DFT results

## monoclinic HfO2 [P21/c], Ti on Hf's site next to Zr on Hf's site, charge -2, spin 1, about C1 symmetry, nucleus: Hf with 7 O at 2.05 to 2.27 Å, 3.39 Å from the atom with the most spin
DD-PBE0 on HSE06 geometries results
∫(ρ↑ − ρ↓) dV over the atom's Voronoi cell: 0.011 electrons